Crystal; Symmetry; Theory; Remark; Result
cubic TiRu₂Ge; Fm3̄m, No. 225; HSE; without LO-TO splitting; highest optical phonon frequency at Γ 266 cm-1
tetragonal BeZnS₂; P4̄m2, No. 115; SCAN; -; effective mass of electrons 0.41 m0
AgHgAsO4; I-4; r²SCAN; -; cell volume per atom 16.9 Å³/atom
NaSr2SbO; P4/mmm; GGA-PBEsol; -; "direction-averaged hole mass mh (harmonic mean) 0.118 m0; G_Hill 38.22 GPa; VRH Young's modulus 91.25 GPa; second-order elastic constant C11 103.8 GPa; second-order elastic constant C12 27.76 GPa"